First-principles data

Calculations on a surface Hf atom (bonded to 6 O, and to O of the adsorbate; 1.3 Å below the adsorbate-free surface's top heavy atom) beside intact adsorbed CO2 on HfO2(-111) (monoclinic, clean surface) (at a coverage of 0.76/nm²) with r2SCAN+rVV10 yield a shortest Hf–O bond length of 2.10 Å, a longest Hf–O bond length of 2.22 Å and an interatomic distance of the Hf-O bond (substrate to adsorbate) of 2.20 Å.